First-principles data

With r2SCAN ΔSCF on r2SCAN+rVV10 geometries, we obtain for a surface Hf atom (bonded to 6 O, and to F of the adsorbate; 0.8 Å below the adsorbate-free surface's top heavy atom) beside the adsorbed product of the step MoF6 → MoF5* + F* on clean monoclinic HfO2(-111) slab (coverage 0.76 per nm²) (remark: its lab check passed, but had no case like this; the product may have lower forms; less sure for a transition metal in a compound) a Hf 4f7/2 BE shift from the substrate signal of 0.13 eV, a Hf 4f7/2 core-level shift excluding final-state screening, relative to the same line of the substrate of -0.03 eV and a final-state term of ΔEB(Hf 4f7/2) relative to the substrate peak of 0.16 eV.